- polydymite (trinickel tetrasulfide): G0W0@r2SCAN G0W0 electron inelastic mean free path at 5 eV 2.14 nm, inelastic lifetime τ of 2 eV holes in the G0W0 approximation 4.9 fs, inelastic mean free path (IMFP) of 2 eV holes from G₀W₀ 0.5 nm
- InAu3Ag6 in No. 11: G0W0@r2SCAN G0W0 electron inelastic mean free path at 5 eV 3.43 nm